r²SCAN+rVV10 predicts that non-crystalline In20Ge14Se50S16 (at.%) (remark: a learned potential made the glass) has a ρ of 4.55 g/cm3.